## Sn<sub>4</sub>CuAu<sub>2</sub>Ni [C2/m, #12]
hybrid DFT (HSE06) results
calculated energy band gap: 0.00 eV

## Cu<sub>3</sub>Al<sub>2</sub>Co<sub>2</sub> [I4mm, #107]
hybrid DFT (HSE06) results
calculated energy band gap: 0.00 eV

## FeCaSrGeO<sub>6</sub> [P4<sub>2</sub>/mmc, #131]
PBEsol+DMFT results
calculated energy band gap: 0.00 eV

## Ag<sub>2</sub>LiMg<sub>3</sub> [P4/mmm, #123]
OFR2 results
calculated energy band gap: 0.00 eV

## half-Heusler PtTiGe [F-43m, #216], +1.5% uniaxial deformation along [110]
rSCAN results
calculated energy band gap: 1.01 eV

## PbCd<sub>5</sub>S<sub>3</sub>Se<sub>3</sub> [P3m1, #156], in the Cd<sub>5</sub>HgS<sub>3</sub>Se<sub>3</sub> lattice
HSE06@PBE results
calculated energy band gap: 1.61 eV

## Ta<sub>3</sub>ScB<sub>4</sub> [Pmm2, #25]
DFT-PBEsol results
calculated energy band gap: 0.00 eV

## AuCuK<sub>2</sub>Cl<sub>6</sub> [I4/mmm, #139]
EV93 results
calculated energy band gap: 0.19 eV